{"formula": "a-InGaZnO (In:Ga:Zn = 3:1:2)", "case": "In atom (neighbours O at 2.11, 2.11 and 2.14 Å; nearest metal In at 3.16 Å; 1.76 Å from the defect) with the most spin in its sphere at an O vacancy (charge +1; the missing O was bonded to 1 In, 1 Ga and 2 Zn; nearest metals In at 1.8 Å, Zn at 2.2 Å, Zn at 2.6 Å, Ga at 3.0 Å and Ga at 3.6 Å)", "xc": "HSE06 on r2SCAN geometries", "remark": "a learned potential made the glass; this form is never the stable one in HSE06", "site-projected s spin magnetisation (PAW sphere) [electrons]": 0.177, "on-site p spin magnetisation within the PAW radius [electrons]": 0.086, "net spin of d character in the atom's projector augmented-wave sphere [electrons]": 0.003}
{"formula": "monoclinic (P21/c) HfO2 with Yb on 12.5% of the cation sites and compensating vacancies on 3.12% of the O sites", "case": "stress-free, one quasi-random Hf28Yb4O62 cell", "xc": "LDA", "remark": "not checked against measurements", "E − E_Pca2_1 [meV per formula unit]": -26.6}
{"formula": "Ta5Ge3B", "sg": "P6_3/mcm", "case": "relaxed using the r2SCAN functional", "xc": "LAK", "mean Fermi velocity v_F [×10⁵ m/s]": 4.76}
{"formula": "layer of adsorbed CHC on Si/Ti-terminated C54-phase TiSi2(131) (lattice parameters a < b < c)", "case": "1.11 nm² of surface per periodic cell", "xc": "rev-vdW-DF2", "remark": "the surface itself rearranges; at best metastable in rev-vdW-DF2", "work function of the adsorbate-covered surface at 10.9 per nm² [eV]": 3.91, "average net Bader charge on each adsorbate at 10.9 nm^-2 [e]": -1.32}
{"formula": "wurtzite gallium(III) nitride", "case": "Li replacing Ga, charge 0, spin 1, about Cs symmetry, nucleus: Ga with 4 N at 1.92 to 1.96 Å, 1.96 Å from the atom with the most spin, mean of 3 alike", "xc": "r2SCAN on HSE06 geometries", "C_Q(⁶⁹Ga) [MHz]": 13.6, "Voronoi spin population of the atom [electrons]": -0.006}
{"formula": "AlN(10-10) with NH2 on every surface Al and H on every surface N, one per atom", "case": "reaction N-H* + AlMe3 → N-AlMe2* + CH4 (first ligand exchange), cell cross-section 0.93 nm² parallel to the surface", "xc": "transition-state theory on ωB97M-V//r2SCAN+rVV10", "remark": "r2SCAN+rVV10 missed its lab check on barriers; a higher saddle may lie on the way; other bonds change too", "common logarithm of the rate constant in s⁻¹ for the adsorbed reactant to cross the barrier at 100 °C": -3.6, "common logarithm of the rate constant in s⁻¹ for the adsorbed reactant to cross the barrier at 200 °C": -0.2, "common logarithm of the rate constant in s⁻¹ for the adsorbed reactant to cross the barrier at 300 °C": 1.9, "common logarithm of the rate constant in s⁻¹ for the adsorbed reactant to cross the barrier at 400 °C": 3.5}
{"formula": "3C-silicon carbide", "sg": "F-43m", "case": "B interstitial defect, q = +3, no scattering by free electrons or holes", "xc": "HSE06 (partly with r2SCAN force constants) + T-matrix and Boltzmann transport", "remark": "the same calculation in r2SCAN missed its lab check on dopants that give free carriers; the defect's scattering is probably a little low; may not be converged in the phonon mesh", "critical defect density n_c for a 10% loss of lattice thermal conductivity (LTC) at room temperature [cm⁻³]": 1.3e+19, "critical defect density n_c for a 50% loss of lattice thermal conductivity (LTC) at room temperature [cm⁻³]": 3.9e+20}
{"formula": "Ru(0001) with 1.0 O per nm² on its terrace", "case": "etch step *RuO3 + *O → RuO4(g) (the Ru is an adatom, and takes O from the terrace), 1.01 nm² cell", "xc": "r2SCAN+rVV10", "ΔZPE for the step to the separated products [eV]": 0.00}
{"formula": "wurtzite GaN with 16.7% Yb on the cation sublattice", "case": "zero external stress, random alloy modelled by one Ga40Yb8N48 SQS", "xc": "r2SCAN+rVV10", "remark": "not checked against measurements", "a-axis lattice constant [angstrom]": 3.271, "c [angstrom]": 5.232}
{"formula": "perovskite BaZrO3 with 2 Ca for Ba in 8 formula units", "case": "one quasi-random cell, stress-free, space group Pmm2, pseudocubic axes a ≤ b ≤ c", "xc": "PBEsol", "remark": "not checked against measurements; the perovskite cell's tilts and polarity may come from its cation order; the cell is polar, so this may be a frozen ferroelectric's response; includes local shifts around the defects", "polarization P from ionic displacements and formal charges [μC/cm²]": 7.4}
{"formula": "Mo(110) with one threefold-site O atom per two top-layer Mo atoms (2×1 periodicity)", "case": "surface O atom (bonded to 3 Mo, and to Ta of the adsorbate; 0.3 Å above the adsorbate-free surface's top heavy atom) beside intact adsorbed TaCl5, areal coverage of 0.89 per square nanometer", "xc": "r2SCAN on r2SCAN+rVV10 geometries", "remark": "at best metastable, as a reacted form is lower", "Q_Bader of O (ground state) [e]": -1.21, "Bader charge of O with the core hole (hole charge included) [e]": -0.80}
{"formula": "Co(0001) whose terrace holds 1.2 Cl atoms per nm²", "case": "etch step *Co + *Cl → CoCl(g) (the Co is an adatom, and takes Cl from the terrace), simulation cell with a 0.84 nm² cross-section parallel to the surface", "xc": "rev-vdW-DF2//r2SCAN+rVV10", "remark": "not checked against measurements; the open-shell product is less sure", "largest cumulative energy rise from any state to a later one on the reaction and desorption pathway [eV]": 3.91}